Simulation summary

Crystal; System; Theory; d(N–H) of the broken bond in the product [Å]; BO_Mayer(N–H) of the broken bond in the product; r(Rh–N) for the bond formed in the product [Å]; BO_Mayer(Rh–N) of the new bond in the product; r(Rh–H) for the bond formed in the product [Å]; BO_Mayer(Rh–H) of the new bond in the product
the gas-phase oxidative addition Rh(hfac)(CO)2 + NH3 → RhH(hfac)(NH2)(CO)2; hfac: hexafluoroacetylacetonate; ωB97X-D3(BJ); 2.51; 0.02; 2.00; 0.96; 1.53; 0.90